Simulation summary

| compound | method | remark | ΔE_ads relative to the free atom, after incorporation into or rearrangement of the surface [eV] |
|---|---|---|---|
| isolated Mo adatom on 2 ML of pseudomorphic Pd on W(110) | r2SCAN+rVV10 | this method missed its lab check on metal adatoms; the added element's arrangement is assumed; one such structure, met by chance | -4.652 |
| single Ir atom adsorbed at an A-type, square-microfaceted step of Ti(0001) | DFT (PBEsol) | the same calculation in r2SCAN+rVV10 missed its lab check on metal adatoms; one such structure, met by chance | -9.930 |